Calculated properties

amorphous Al2O3 on amorphous In3GaZn2O8, Al atom (bonded to 5 O at 1.80 to 2.01 Å; 3.2 Å from the defect's centre; 1.8 Å into the amorphous Al2O3 from the interface) at an O vacancy (charge +2; 2.1 Å into the amorphous Al2O3 from the interface) in a stack by HSE06 ΔSCF (remark: atoms' shifts narrowly missed their lab check; one small model of the interface; includes a wider rearrangement of the stack; atoms move off their sites; the frozen core made Al's shifts 12% off in test molecules) → ΔBE(Al 2p) vs. the interior mean of defect-free amorphous Al₂O₃ 0.68 eV
rhombohedral perovskite lanthanum aluminate, Ni_{Al} center, charge +1, atom: Al with 6 O at 1.87 to 1.98 Å, 3.8 Å from the defect by HSE06 ΔSCF on r2SCAN geometries (remark: such values missed their lab check, which had only other elements) → Al 2p binding energy shift with respect to the pristine bulk 0.19 eV
(001)-oriented monoclinic HfO₂ between (001)-oriented Ti₃AlC electrodes, Al atom (bonded to 1 O at 1.86 Å and 7 Ti at 2.79 to 3.07 Å; bonded to the added O; in the electrode's outer plane) at interstitial O (1.9 Å into the monoclinic HfO2(001) from the electrode's outer plane) in a stack by r2SCAN ΔSCF (remark: atoms' shifts narrowly missed their lab check; one small model of the interface; the stack's own moments are left out; the frozen core made Al's shifts 12% off in test molecules) → Al 2p binding energy shift with respect to the average peak position within the electrode without the defect 0.80 eV
zinc-blende aluminum arsenide, Ti_{Al} center, charge +1, atom: Al with 4 As at 2.45 to 2.50 Å, 4.0 Å from the defect by PBEsol ΔSCF on r2SCAN geometries (remark: such values missed their lab check, which had only other elements; one k-point can split like atoms by about 0.3 eV) → Al 2p binding energy shift with respect to the pristine bulk 0.33 eV
h-BN in P63/mmc, Al on B's site next to Si on B's site, at the measured lattice, charge +1, atom: Al with 4 N at 1.75 to 2.09 Å, part of the defect by HSE06 ΔSCF on r2SCAN geometries (remark: such values missed their lab check, which had only other elements) → Al 2p binding energy minus that of aluminum substituting for boron in charge state 0 1.05 eV
Si3N4 on the polar faces of Al0.25Ga0.75N, Al atom (bonded to 4 N at 1.89 to 1.91 Å; 3.3 Å from the defect's centre; 3.3 Å into the Al0.25Ga0.75N from the interface at the metal face (0001) of Al0.25Ga0.75N) at interstitial H (charge +1; 1.4 Å into the Al0.25Ga0.75N from the interface at the metal face (0001) of Al0.25Ga0.75N) in a stack by PBEsol ΔSCF on HSE06 geometries (remark: atoms' shifts narrowly missed their lab check; one small model of the interface; the frozen core made Al's shifts 12% off in test molecules) → ΔE_B(Al 2p) relative to the same atom in the defect-free system 0.41 eV, initial-state part of the defect-induced Al 2p BE shift (same atom, with vs. without the defect) 0.41 eV, core-hole screening contribution to the Al 2p shift with respect to the same atom in the absence of the defect 0.00 eV
cubic Y2O3 in Ia-3, Al on Y's site next to a vacancy of Y, charge -3, on the Y site with 6 O at 2.28 Å and the Y site with 6 O at 2.25 to 2.33 Å, atom: Al with 4 O at 1.77 to 1.87 Å, part of the defect by PBEsol ΔSCF on r2SCAN geometries (remark: such values missed their lab check, which had only other elements) → Al 2p binding energy minus that of aluminum substituting for yttrium in charge state 0 -1.09 eV
corundum (alumina), (V_{O}–Hf_{Al}) defect complex, charge +1, atom: Al with 5 O at 1.84 to 1.99 Å, 1.9 Å from the defect by PBEsol ΔSCF on r2SCAN geometries (remark: such values missed their lab check, which had only other elements) → Al 2p binding energy shift with respect to the pristine bulk -0.21 eV
wurtzite AlN in P63mc, C on N's site next to Ca on Al's site, charge 0, atom: Al with 3 N at 1.86 to 1.88 Å and 1 C at 1.94 Å, 1.9 Å from the defect by HSE06 ΔSCF on r2SCAN geometries (remark: such values missed their lab check, which had only other elements) → Al 2p binding energy shift with respect to the pristine bulk -0.14 eV